1. Hf(N(CH<sub>3</sub>)<sub>2</sub>)3(SiH<sub>3</sub>) + SiH<sub>3</sub>N(CH<sub>3</sub>)<sub>2</sub> product channel of the gas-phase Hf(N(CH<sub>3</sub>)<sub>2</sub>)4 + Si<sub>2</sub>H<sub>6</sub> reaction: transition-state theory with Eckart tunneling on PBE0-D3(BJ)//ωB97X-D3(BJ) (remark: not checked against measurements) log10 of the rate constant in cm³ molecule⁻¹ s⁻¹ (100 °C, high-pressure limit) -23.6, log10 of the rate constant in cm³ molecule⁻¹ s⁻¹ (200 °C, high-pressure limit) -22.1, log10 of the rate constant in cm³ molecule⁻¹ s⁻¹ (300 °C, high-pressure limit) -21.0, log10 of the rate constant in cm³ molecule⁻¹ s⁻¹ (400 °C, high-pressure limit) -20.2
2. bare a-Al<sub>2</sub>O<sub>3</sub>, one impact of a neutral 35 eV Ar atom, normal incidence, aim offset 0.1 Å from the highest Al atom, miss distances 0.10 Å from Al 0.5 Å under the top and 1.69 Å from O at the top, slab 0 K, depth below the host's highest atom, negative above: r²SCAN molecular dynamics (remark: one trajectory, not a mean; a learned potential made the glass) gain in potential energy (at 1 fs) -0.03 eV, gain in potential energy (at 6 fs) -0.03 eV, gain in potential energy (at 11 fs) 0.24 eV, gain in potential energy (at 16 fs) 2.47 eV, gain in potential energy (at 22.3 fs) 17.67 eV, gain in potential energy (at 46.6 fs) 17.01 eV
3. GaAs(110) clean surface, reaction AsH2C(CH3)3(g) → AsHC(CH3)3* + H* (dissociative adsorption; AsHC(CH3)3 goes to the Ga atom and H to the As atom) at two bonded surface atoms (bare Ga and bare As), 1.35 nm² supercell: rev-vdW-DF2//r²SCAN+rVV10 (remark: not checked against measurements) adsorption energy before reaction (negative if bound) -0.81 eV, reaction energy (from the separated reactants to the product) -0.66 eV
4. amorphous Ga-Zn oxide (Ga:Zn = 2:1), Ga atom (bonded to 4 O; 3.70 Å from the defect) at an O vacancy with one H 2.3 Å away (charge -1; as H on metal; the missing O was bonded to 2 Ga and 1 Zn; the metals nearest to the vacant site are Zn at 1.2 Å, Ga at 1.7 Å, Ga at 2.5 Å, Ga at 3.0 Å and Ga at 3.1 Å): LAK on r²SCAN geometries (remark: such values missed their lab check; a learned potential made the glass; metals trap two of the electrons; the sign means little, as η is near 1) quadrupole coupling C_Q of ⁷¹Ga 17.8 MHz
5. Si2N2O in Cmc21, Cr on Si's site, charge +1, spin 1/2, about C1 symmetry, nucleus: Cr with 1 O at 1.70 Å and 3 N at 1.75 to 1.77 Å, part of the defect and with the most spin: DD-PBE0 on HSE06 geometries (remark: transition-metal guests' couplings missed their lab check; the orbital term is left out, and may be large) isotropic ⁵³Cr hyperfine coupling a 20.3 MHz, axial ⁵³Cr hyperfine coupling b (A∥ = a + 2b) -20.4 MHz
6. Si(100)-(2×1) with the dangling bond of every dimer atom saturated by one F, N atom (in C9H17N2Zr; bonded to 2 C and Zr; one of 2 alike) of reacted ZrCp(NMe2)3 (split into C9H17FN2Zr (with F from the slab, on F) and C2H6N (on Si)), areal coverage of 0.85 per square nanometer: HSE06 ΔSCF on r²SCAN+rVV10 geometries (remark: its lab check passed, but had no case like this; other products may be lower) core-level N 1s binding energy (from the vacuum level of the adsorbate-free surface, calibrated to one measured line) 403.20 eV
7. outward diffusion of O at the Cu(111) surface, the most weakly bound atom of an adsorbed layer of 5.9 O atoms/nm² (3 per cell), with the others left on the surface, from its most stable site up to 2.15 Å deep to that on the surface: RPBE + harmonic transition-state theory on rescaled rev-vdW-DF2 geometries and vibrations (remark: not checked against measurements; a host atom moved far off its site; rough, as the saddle is mainly a motion of other atoms; the saddle leads to a state with another adatom moved) log10 of the rate constant in s⁻¹ (200 °C) 9.3, log10 of the rate constant in s⁻¹ (300 °C) 9.9, log10 of the rate constant in s⁻¹ (400 °C) 10.4
8. trivalent silicon defect bonded to three oxygen atoms near the SiO<sub>2</sub>/Si(001) interface in model 3, 3.6 Å into the amorphous SiO2 from interface 2, total charge 0, reaction: Si-H + NH3 → Si-NH2 + H2: r²SCAN + transition-state theory with a kT/h prefactor (remark: one path at one site in one model; the products have a lower arrangement; not checked against measurements) log10 of the zero-point-corrected reverse rate per second (at 125 °C) -8.5, log10 of the zero-point-corrected reverse rate per second (at 400 °C) 0.5
9. reaction SiF<sub>3</sub>-OTi(OH)<sub>3</sub> + H<sub>3</sub>PO<sub>4</sub> (aqueous Si–O cleavage, Ti silicate cluster model), with 3 extra explicit water molecules and 1 M etchant, via an associative route: ωB97M-V/SMD//B3LYP-D4 (remark: this method missed its lab check; includes the metal's uptake of water; the metal may hold too few waters; forms with a further bridge, which can be much lower, were left out) Gibbs energy of the reactant complex relative to the separated reactants (25 °C) -9.4 kJ/mol, Gibbs energy of the first transition state relative to the separated reactants (Si-O forms, 25 °C) 8.4 kJ/mol, Gibbs energy of the first intermediate relative to the separated reactants (adduct, 25 °C) -14.6 kJ/mol, Gibbs energy of the second transition state relative to the separated reactants (2 H transfers, 25 °C) 23.7 kJ/mol, Gibbs energy of the second intermediate relative to the separated reactants (adduct, 25 °C) 8.1 kJ/mol, Gibbs energy of the product complex relative to the separated reactants (25 °C) 9.7 kJ/mol
10. a-Ga-Zn-O (cation ratio Ga:Zn = 1:5), O atom (bonded to 4 Zn; 2.75 Å from the defect) at an O vacancy (charge +2; the missing O was bonded to 1 Ga and 3 Zn; nearest metals Zn at 1.8 Å, Zn at 2.1 Å, Zn at 2.3 Å, Ga at 2.5 Å and Zn at 3.2 Å): DFT-r2SCAN (remark: not checked against measurements; a learned potential made the glass; without the cell's charged background, about 0.2 eV higher per unit of positive charge; with the core hole its sign may differ) initial-state O 1s binding-energy shift (relative to its element's mean in the defect-free film) 0.01 eV, initial-state O 1s binding-energy shift (relative to the same atom without the defect) 0.27 eV
11. O vacancy in the near-interface region of SiO<sub>2</sub> on polar-face 4H-SiC, 5.6 Å into the amorphous SiO2 from interface 2, the C face, (000-1), of 4H-SiC against SiO2, total charge 0, reaction: Si-Si + H2O → Si-OH + H-Si: HSE06 + transition-state theory with a kT/h prefactor (remark: one path at one site in one model; an end point may not be fully relaxed; not checked against measurements) log10 of the zero-point-corrected forward rate per second (at 125 °C) -9.2, log10 of the zero-point-corrected forward rate per second (at 400 °C) 0.0, log10 of the zero-point-corrected reverse rate per second (at 125 °C) -24.9, log10 of the zero-point-corrected reverse rate per second (at 400 °C) -9.2
12. O vacancy near the interface of amorphous Al<sub>2</sub>O<sub>3</sub> on bixbyite In<sub>2</sub>O<sub>3</sub>(001), interface 1, depth 4.0 Å into a-Al<sub>2</sub>O<sub>3</sub>, 3 aluminum neighbors: DFT-HSE06 (remark: one site in one model; one charge is only metastable; this method missed its lab check; includes rebonding) vertical level above valence band of bixbyite In2O3 (charge 0 to +1) 1.45 eV, relaxation energy after the vertical transition (charge 0 to +1) 1.61 eV, mass-weighted displacement ΔQ between the charge states (+1/0) 3.5 amu^½ Å
13. gas-phase ion-pair formation e⁻ + NbCl4(NEtMe) → NbCl3(NEtMe)⁺ + Cl⁻ + e⁻: ωB97M-V//ωB97X-D3(BJ) (remark: not checked against measurements) thermochemical threshold energy at 0 K 6.40 eV
14. GaAl<sub>7</sub>N<sub>8</sub> in Cm, no. 8, vanadium on the aluminum site, alloy with ordered site occupancy, 4b crystallographic site with 4 adjacent nitrogen atoms, 1.89 Å away on average: r²SCAN with HSE06 band edges (remark: this method missed its lab check) highest stable charge 2 e, lowest stable charge -1 e
15. cleavage of hydrogen from surface-bound CH<sub>2</sub>CH(CH<sub>2</sub>)NH, with CH<sub>2</sub>CH(CH<sub>2</sub>)N and H both staying adsorbed, on NiAl(100) terminated by aluminum: harmonic transition-state theory on RPBE//rev-vdW-DF2 log10 of the forward rate constant in s⁻¹ (200 °C) -3.2, log10 of the forward rate constant in s⁻¹ (300 °C) -0.3, log10 of the forward rate constant in s⁻¹ (400 °C) 1.8, log10 of the backward rate constant in s⁻¹ (300 °C, per site at unit coverages) 1.3
16. bare (0001)-oriented Ru, band of the bend of CH bonded to two C and N (mixed with the rock of CH3 bonded to C; the lower in wavenumber of 2 such; 2 modes per cell) at the reacting site after the step SiH3(NiPr2) → SiH3* + NiPr2*, 1.0 nm² surface cell: r²SCAN+rVV10 (remark: not checked against measurements; the product may have lower forms) infrared intensity (per cell, field normal to the surface) 0.2 km/mol
17. amorphous In-Zn oxide (In:Zn = 1:3), Zn atom (bonded to 4 O; 2.51 Å from the defect) at interstitial H (charge +1; as a hydroxyl; nearest metals Zn at 2.3 Å, Zn at 2.4 Å, Zn at 2.5 Å, Zn at 2.8 Å and In at 3.3 Å): DFT-r2SCAN (remark: such values missed their lab check; a learned potential made the glass; includes a lasting rearrangement of the glass) quadrupole coupling C_Q of ⁶⁷Zn 22.8 MHz, field-gradient asymmetry η 0.82
18. polar orthorhombic (Pca21) HfO<sub>2</sub> with Sc on 12.5% of the cation sites and compensating vacancies on 3.12% of the O sites, one Hf<sub>28</sub>Sc<sub>4</sub>O<sub>62</sub> quasi-random supercell as a single-domain (001) film, equibiaxial strain of 0%, Voigt axes set with 1 on the long axis and 3 on the polarization vector counted from the fluorite structure: DFT (LDA) (remark: not checked against measurements) elastic constant C11 392 GPa, elastic constant C22 401 GPa, elastic constant C33 396 GPa, elastic constant C23 139 GPa, elastic constant C13 128 GPa, elastic constant C12 161 GPa
19. gas-phase dissociative electron attachment e⁻ + MgCp(iPr) → MgCp⁻ + iPr: B2GP-PLYP-D3(BJ)//ωB97X-D3(BJ) (remark: not checked against measurements) thermochemical threshold energy at 0 K 1.23 eV
20. gaseous SbH2(NHtBu), name: (tert-butylamido)dihydridoantimony: ωB97X-D3(BJ) shortest Sb-H distance (center to ligand) 1.705 Å, longest Sb-H distance (center to ligand) 1.715 Å, Sb-N distance 2.015 Å, H-Sb-H angle 91 degrees, smallest H-Sb-N angle 96 degrees, largest H-Sb-N angle 100 degrees
21. dicobalt hexacarbonyl tert-butylacetylene adsorbed on bare Ir(111), coverage 0.63 per nm², intact: r²SCAN+rVV10 (remark: partly dissociated, with a bond stretched by over 18%; at best metastable, as a reacted form is lower in r2SCAN+rVV10) shortest bond from adsorbate Co to surface Ir 2.56 Å, largest change in Co-Co bond length on adsorption 2.214 Å, largest change in Co-C bond length on adsorption 1.299 Å, largest change in C-C bond length on adsorption 0.135 Å
22. Si<sub>2</sub>Cl<sub>6</sub>* → 2 SiCl<sub>3</sub>* over the (111) face of C54-structured TiSi<sub>2</sub>, Si-terminated and bearing 1.7 C<sub>6</sub>H<sub>6</sub> per nm², supercell area of 1.82 nm²: optB88-vdW//rev-vdW-DF2 (remark: the same calculation in rev-vdW-DF2 missed its lab check on clean surfaces' barriers; only an estimate, as no saddle converged) activation barrier from the adsorbed reactant 0.58 eV, energy of the transition state relative to the gas-phase reactant -0.41 eV
23. ruthenium monosilicide in Pm-3m, no. 221, vacancy-assisted scandium migration, substituting for Si, as a complex with a vacant Si site: optB86b-vdW on r²SCAN geometries (remark: not checked against measurements; activation energies built on it missed their lab check) migration barrier (in all three dimensions) 3.22 eV, top of the highest hop in which the guest moves (above the lowest guest-vacancy pair) 3.22 eV
24. hydroxylated monoclinic ZrO<sub>2</sub>(-111) surface (4.5 bridging OH/nm²), C atom (bonded to 4 C) of intact adsorbed dicobalt hexacarbonyl tert-butylacetylene, areal coverage of 0.75 per square nanometer: r²SCAN on r²SCAN+rVV10 geometries (remark: at best metastable, as a reacted form is lower) Bader charge of C (ground state) 0.14 e
25. amorphous In-Zn oxide (In:Zn = 1:2), Zn atom (bonded to 4 O; 2.74 Å from the defect) at an O vacancy holding two H (charge +2; as one H on metal and a hydroxyl; the missing O was bonded to 2 In and 2 Zn; nearest metals In at 2.1 Å, Zn at 2.1 Å, Zn at 2.4 Å, In at 2.8 Å and Zn at 3.0 Å): LAK on r²SCAN geometries (remark: such values missed their lab check; a learned potential made the glass) quadrupole coupling C_Q of ⁶⁷Zn -19.5 MHz
26. hexagonal La2O3 in P-3m1, Al on La's site next to Zr on La's site, charge 0, spin 1/2, about Cs symmetry, nucleus: Zr with 5 O at 2.05 to 2.34 Å and 1 Al at 3.12 Å, part of the defect and with the most spin: DD-PBE0 on HSE06 geometries (remark: not checked against measurements; this charge is never the stable one) quadrupole coupling eQVzz/h of ⁹¹Zr -71.7 MHz
27. aluminum nitride, gallium–hafnium defect pair (Ga<sub>Al</sub>–Hf<sub>Al</sub>), charge 0, spin 1/2, about C1 symmetry, nucleus: Al with 4 N at 1.90 to 1.92 Å, 2.97 Å from the atom with the most spin: r²SCAN on HSE06 geometries quadrupole coupling eQVzz/h of ²⁷Al -1.77 MHz, net spin on the atom (in its Voronoi cell) 0.124 electrons
28. aqueous-phase oxidation of the Ge-Ge bond of Ge(OH)<sub>3</sub>-GeH<sub>3</sub> (Ge cluster model) by H<sub>2</sub>O<sub>2</sub> + NH<sub>3</sub>, 3 more explicit waters, c(etchant) = 1 mol/L, etchant preassembled, oxidation in multiple steps: ωB97M-V/SMD//B3LYP-D4 (remark: this method missed its lab check; probably too high, as this functional overestimates saddles with a long O-O bond) Gibbs energy of the second transition state relative to the separated reactants (Ge-O forms, Ge-Ge breaks, O-O breaks and 2 H transfers, 25 °C) 105.0 kJ/mol
29. YAG (yttrium aluminum garnet), rhenium on the yttrium site (Re<sub>Y</sub>): r²SCAN with HSE06 band edges (remark: spin-orbit coupling matters here, and is left out; less sure for a partly filled d or f shell; the host's gap may be too narrow) transition level above valence band (+2/+1) 2.65 eV, transition level below conduction band (+2/+1) 3.60 eV, transition level above valence band (+1/0) 3.96 eV, transition level below conduction band (+1/0) 2.29 eV, transition level above valence band (0/-1) 4.97 eV, transition level below conduction band (0/-1) 1.28 eV
30. gas-phase silylation Mo(CH2CHCH2)Cp(CO)2 + SiHCl3 → Mo(SiCl3)Cp(CO)2 + CH3CHCH2: ωB97X-D3(BJ) (remark: an atom bridges the metal and another atom in the product) Mo-Si distance (new bond in the first product) 2.36 Å, Mo-Si Mayer bond order (new bond in the first product) 0.98, Hirshfeld charge on the Mo in the first product 0.26 e
31. the reactant complex of the gas-phase ligand exchange GaF3 + SiH2I2 → GaF2I + SiH2FI, singlet: ωB97X-D3(BJ) Ga-F distance (bond that the reaction breaks) 1.78 Å, Ga-F Mayer bond order (bond that the reaction breaks) 0.87, Si-I distance (bond that the reaction breaks) 2.48 Å, Si-I Mayer bond order (bond that the reaction breaks) 0.98, Ga-I distance (bond that the reaction forms) 2.69 Å, Ga-I Mayer bond order (bond that the reaction forms) 0.45
32. the aqueous cleavage of the B-O bond of B(OH)2-OSi(OH)3 (a cluster model of borosilicate glass) by OH⁻, 4 further explicit waters, etchant at 1 mol/L, associative path: r²SCAN-D4/SMD//B3LYP-D4 (remark: this method missed its lab check) Gibbs energy of the reactant complex relative to the separated reactants (25 °C) -31.7 kJ/mol, Gibbs energy of the first transition state relative to the separated reactants (B-O forms and H transfer, 25 °C) 2.4 kJ/mol, Gibbs energy of the intermediate relative to the separated reactants (adduct, 25 °C) -34.9 kJ/mol, Gibbs energy of the second transition state relative to the separated reactants (B-O breaks, 25 °C) 3.7 kJ/mol, Gibbs energy of the product complex relative to the separated reactants (25 °C) -30.5 kJ/mol